Simulation summary

Q: What does DFT (r2SCAN) give for CaBi(BO3)2 (space group R-3, No. 148)?
A: The me* (∥ ab) is 1.4 mₑ.

Q: What does DFT (r2SCAN) give for SnSb3(PO4)4 (space group Pm, No. 6)?
A: The effective mass of electrons along the crystallographic b axis is 3.3 mₑ and the electron mass parallel to the a-axis is 7.2 mₑ.

Task: estimate the r2SCAN+rVV10 result for Ba5P3 (space group P63/mcm).
Answer: me* (∥ ab) 1.4 mₑ and c-axis electron effective mass 0.33 mₑ